Simulation summary

Within B2GP-PLYP-D3(BJ)//ωB97X-D3(BJ), gaseous CI2 (name: diiodomethylene) is found to have an ionisation energy (vertical) of 8.59 eV and an adiabatic ionisation energy of 8.00 eV.
Within r²SCAN-D4//ωB97X-D3(BJ), gaseous MoBr2(CO) (name: dibromo(carbonyl)molybdenum) (remark: not checked against measurements) is found to have an ionisation energy (vertical) of 8.29 eV, an adiabatic ionisation energy of 7.99 eV, an electron affinity at the fixed neutral geometry of 2.22 eV, an adiabatic electron affinity EA_ad of 2.58 eV and a vertical photodetachment energy of the anion of 2.75 eV.
Within r²SCAN-D4//ωB97X-D3(BJ), gaseous 4-FC6H4NH2 (name: 4-fluoroaniline) (remark: this method's mean absolute error is over its lab check's limit) is found to have an ionisation energy (vertical) of 7.79 eV.
gaseous MnCl(CO)2 (name: dicarbonylchloromanganese) was studied in CCSD(T)//ωB97X-D3(BJ) (remark: not checked against measurements), where its ionisation energy (vertical) equals 7.23 eV, its adiabatic ionisation energy equals 6.77 eV and its electron affinity at the fixed neutral geometry equals 1.13 eV.
gaseous MoMe(CO)2 (name: dicarbonyl(methyl)molybdenum) was studied in PBE0-D3(BJ)//ωB97X-D3(BJ) (remark: not checked against measurements), where its ionisation energy (vertical) equals 7.48 eV, its adiabatic ionisation energy equals 7.20 eV and its electron affinity at the fixed neutral geometry equals 1.21 eV.
Within r²SCAN-D4//ωB97X-D3(BJ), gaseous In(PH3) (name: (phosphine)indium) (remark: not checked against measurements) is found to have an ionisation energy (vertical) of 5.43 eV, an adiabatic ionisation energy of 5.35 eV, an electron affinity at the fixed neutral geometry of 0.41 eV, an adiabatic electron affinity EA_ad of 0.52 eV and a vertical photodetachment energy of the anion of 0.51 eV.
Within PBE0-D3(BJ)//ωB97X-D3(BJ), gaseous GeMe3(tBu) (name: (tert-butyl)trimethylgermane) (remark: not checked against measurements) is found to have an ionisation energy (vertical) of 8.77 eV and an adiabatic ionisation energy of 7.81 eV.
gaseous NbCl4(NCO) (name: tetrachloro(isocyanato)niobium) was studied in B2GP-PLYP-D3(BJ)//ωB97X-D3(BJ) (remark: not checked against measurements), where its ionisation energy (vertical) equals 11.07 eV, its adiabatic ionisation energy equals 10.03 eV, its electron affinity at the fixed neutral geometry equals 2.67 eV, its adiabatic electron affinity EA_ad equals 3.04 eV and its vertical photodetachment energy of the anion equals 3.28 eV.
Within CCSD(T)//ωB97X-D3(BJ), gaseous TaCl4I (name: tetrachloroiodotantalum) (remark: not checked against measurements) is found to have an ionisation energy (vertical) of 9.89 eV, an adiabatic ionisation energy of 9.19 eV and an adiabatic electron affinity EA_ad of 2.74 eV.
gaseous Ge(OH)(hfac) (name: (hexafluoroacetylacetonato)(hydroxo)germanium) was studied in r²SCAN-D4//ωB97X-D3(BJ) (remark: not checked against measurements), where its ionisation energy (vertical) equals 9.54 eV, its adiabatic ionisation energy equals 8.92 eV, its electron affinity at the fixed neutral geometry equals 1.51 eV, its adiabatic electron affinity EA_ad equals 2.27 eV and its vertical photodetachment energy of the anion equals 2.79 eV.
Within B2GP-PLYP-D3(BJ)//ωB97X-D3(BJ), gaseous Y(MeCp)2 (name: bis(methylcyclopentadienyl)yttrium) (remark: not checked against measurements) is found to have an ionisation energy (vertical) of 4.61 eV, an adiabatic ionisation energy of 4.59 eV, an electron affinity at the fixed neutral geometry of 0.17 eV, an adiabatic electron affinity EA_ad of 0.29 eV and a vertical photodetachment energy of the anion of 0.29 eV.
Within PBE0-D3(BJ)//ωB97X-D3(BJ), gaseous InH2(OiPr) (name: dihydrido(isopropoxo)indium) (remark: not checked against measurements) is found to have an ionisation energy (vertical) of 9.16 eV, an adiabatic ionisation energy of 8.40 eV, an electron affinity at the fixed neutral geometry of 0.21 eV, an adiabatic electron affinity EA_ad of 0.75 eV and a vertical photodetachment energy of the anion of 1.56 eV.
gaseous Sc(OH)2 (name: dihydroxoscandium) was studied in CCSD(T)//ωB97X-D3(BJ) (remark: not checked against measurements), where its ionisation energy (vertical) equals 6.15 eV, its adiabatic ionisation energy equals 6.05 eV, its electron affinity at the fixed neutral geometry equals 0.74 eV, its adiabatic electron affinity EA_ad equals 0.81 eV and its vertical photodetachment energy of the anion equals 0.81 eV.
Within r²SCAN-D4//ωB97X-D3(BJ), gaseous Si(NCO)3 (name: tris(isocyanato)silicon) (remark: not checked against measurements) is found to have an ionisation energy (vertical) of 8.60 eV, an adiabatic ionisation energy of 7.40 eV, an electron affinity at the fixed neutral geometry of 1.71 eV, an adiabatic electron affinity EA_ad of 2.59 eV and a vertical photodetachment energy of the anion of 3.47 eV.
Within PBE0-D3(BJ)//ωB97X-D3(BJ), gaseous AlBr3(PMe3) (name: tribromo(trimethylphosphine)aluminium) (remark: not checked against measurements) is found to have an ionisation energy (vertical) of 9.24 eV, an adiabatic ionisation energy of 8.83 eV, an adiabatic electron affinity EA_ad of 0.28 eV and a vertical photodetachment energy of the anion of 1.75 eV.
gaseous V(O)Me2 (name: dimethyloxovanadium) was studied in r²SCAN-D4//ωB97X-D3(BJ) (remark: not checked against measurements), where its ionisation energy (vertical) equals 8.21 eV, its adiabatic ionisation energy equals 7.98 eV, its electron affinity at the fixed neutral geometry equals 0.73 eV, its adiabatic electron affinity EA_ad equals 1.32 eV and its vertical photodetachment energy of the anion equals 1.78 eV.
Within B2GP-PLYP-D3(BJ)//ωB97X-D3(BJ), gaseous SiCl2(NCO) (name: dichloro(isocyanato)silicon) (remark: not checked against measurements) is found to have an ionisation energy (vertical) of 8.94 eV, an adiabatic ionisation energy of 7.61 eV, an electron affinity at the fixed neutral geometry of 1.81 eV, an adiabatic electron affinity EA_ad of 2.84 eV and a vertical photodetachment energy of the anion of 3.73 eV.
gaseous AlCl3(AsH3) (name: (arsine)trichloroaluminium) was studied in ωB97M-V//ωB97X-D3(BJ) (remark: not checked against measurements), where its ionisation energy (vertical) equals 10.95 eV, its adiabatic electron affinity EA_ad equals 0.85 eV and its vertical photodetachment energy of the anion equals 2.31 eV.
Within r²SCAN-D4//ωB97X-D3(BJ), gaseous SnH3(OH) (name: trihydrido(hydroxo)tin) (remark: not checked against measurements) is found to have an ionisation energy (vertical) of 10.35 eV and an adiabatic ionisation energy of 10.12 eV.
gaseous ZnMe(OH) (name: hydroxo(methyl)zinc) was studied in B2GP-PLYP-D3(BJ)//ωB97X-D3(BJ) (remark: not checked against measurements), where its ionisation energy (vertical) equals 10.68 eV and its adiabatic ionisation energy equals 10.08 eV.
gaseous Al(OEt)3 (name: triethoxoaluminium) was studied in r²SCAN-D4//ωB97X-D3(BJ) (remark: not checked against measurements), where its ionisation energy (vertical) equals 9.06 eV, its adiabatic ionisation energy equals 8.84 eV, its adiabatic electron affinity EA_ad equals 0.33 eV and its vertical photodetachment energy of the anion equals 1.42 eV.
gaseous BiI2 (name: bismuth diiodide) was studied in B2GP-PLYP-D3(BJ)//ωB97X-D3(BJ) (remark: not checked against measurements), where its ionisation energy (vertical) equals 7.57 eV, its adiabatic ionisation energy equals 7.65 eV and its adiabatic electron affinity EA_ad equals 2.51 eV.
Within PBE0-D3(BJ)//ωB97X-D3(BJ), gaseous GeI2 (name: diiodogermylene) is found to have an ionisation energy (vertical) of 8.87 eV.
gaseous BHF2 (name: difluoroborane) was studied in PBE0-D3(BJ)//ωB97X-D3(BJ), where its ionisation energy (vertical) equals 14.02 eV.